Calculated properties

amorphous InGaZnO4 of low density (4.75 g/cm³), Zn atom (bonded to 4 O; 3.06 Å from the defect) at an O vacancy holding one H (charge -1; as H on metal; the missing O was bonded to 1 In, 1 Ga and 1 Zn; nearest metals In at 1.7 Å, Zn at 1.8 Å, Ga at 2.3 Å, In at 3.7 Å and In at 4.2 Å) by HSE06 on r2SCAN geometries (remark: such values missed their lab check; a learned potential made the glass; metals trap two of the electrons, and in HSE06 such forms are almost never as stable as charge +1) -> ⁶⁷Zn quadrupolar coupling constant C_Q 26.4 MHz